crystal, space group, system, functional, result
CuAu-I ordered In0.5Ga0.5As, -, "substitutional Si on the In site next to substitutional Te on the As site, alloy with ordered site occupancy", r²SCAN, "relative energy of the most stable configuration found at 4.8 Å separation (q = +2, closest pair set to zero) -0.19 eV; relative energy of the most stable configuration found at 4.91 Å separation (q = +2, closest pair set to zero) -0.20 eV"
YPd2Ge2, I4/mmm, "(101) surface, ending in half a plane of Y over Pd", r²SCAN, isotropic surface stress f (tensile positive) 0.9 N/m
Ge3As2Te6, R-3m, "(0001) surface, ending in Te over As, from the bulk band edges", r2SCAN+rVV10, electron affinity 4.24 eV
(111) Ba2NiReO6 surface, Fm-3m, terminated by a half layer of Ni over BaO3, r²SCAN, γ_surf 0.73 J/m2